Simulation summary

We ran rev-vdW-DF2 on SiH$_{2}$I$_{2}$* → SiH$_{2}$I* + I* on Ru/Si-terminated CsCl-type RuSi(110) with 12.3 O/nm² preadsorbed (0.97 nm² of surface per periodic cell) (remark: the layer has a lower arrangement that the search missed; the surface itself rearranges; counts from the reactant's rearranged layer; the search may have missed a lower arrangement of the layer; may include a further rebuilding of the surface) and found that its stretched I-Si bond length in the TS geometry (bond breaking) is 3.39 angstrom, its abs(ν$_{imag}$) at the TS, rigid slab is 134 cm^-1, its transition-state net Bader charge of the adsorbate is -0.09 e and its ZPE(TS) − ZPE(reactant state) is -0.08 eV.